When intermetallic Hf<sub>2</sub>MoIn (#65) is calculated with DFT-HSE06, the calculated E<sub>g</sub> is 0.0 eV.